DFT results

| Crystal | Space group | Case | Theory | Remark | Result |
|---|---|---|---|---|---|
| Al2NAs | Pm | - | DFT-PBEsol | - | ΔEf -0.61 eV per atom |
| Sn2ZnCdO6 | R3 | uniaxial ε_[11-20] = -1.5%, ε⊥ = 0 | DFT-PBEsol | - | ΔE vs. the undeformed cell 2.960 meV per atom; uniaxial stress σ (positive in tension) -4.292 GPa |
| Hg2STe | P3m1 | -2% [0001] uniaxial strain | PET-OMat-S (machine-learned potential) | - | frequency of the lowest Γ-point optical mode (negative values denote imaginary frequencies) 17.45 cm⁻¹ |
| ZnNa4PAs | R3m | - | DFT-r2SCAN | - | mean atomic volume 25.6 Å³ per atom |
| Sc2InBN4 | Cm | - | DFT-PBEsol | doubtful | ⟨ε∞⟩ 8.193; isotropically averaged refractive index n(λ → ∞) 2.862 |
| Sc2ZnSe4 | I-42m | - | PET-OMAD-S (machine-learned potential) | - | mean atomic volume 27.2 Å³ per atom |
| K2Li4Mn2O5 | P21/c | - | PBE+U | - | max. atomic spin moment ms 4.430 μB |
| CdI2-type HfSe2 | - | under biaxial strain of +0.75% in the (0001) plane | SevenNet-0+D3(BJ) (machine-learned potential) | - | frequency of the lowest Γ-point optical mode (negative values denote imaginary frequencies) 99.17 cm⁻¹ |
| PtBrCl | Cc | under biaxial strain of +1% in the (010) plane | rev-vdW-DF2 | - | ΔE vs. the undeformed cell 0.708 meV per atom; average in-plane stress (σxx + σyy)/2 (tensile > 0) 0.550 GPa |
| GaIn2AsSb2 | P3m1 | - | PET-OMat-S (machine-learned potential) | - | mean atomic volume 32.1 Å³ per atom |
| NbY | Cm | - | MACE-MPA-0 (machine-learned potential) | doubtful: it relaxed to a cell whose proportions differ from the given one's by over 8% | bulk modulus B 69 GPa |
| NiPdSi2 | P21/m | - | PET-OMat-S (machine-learned potential) | - | ΔEf -0.48 eV per atom |